DFT results

formula & space group & functional & remark & excess enthalpy over a mechanical mixture of Cm Y3Sc2InN6 and Cm Y3Ga2InN6 [meV per atom] \\
\hline
Y3ScGaInN6 & Cm & GGA-PBE & doubtful: the cell and its end members may not have kept one structure & 8.430 \\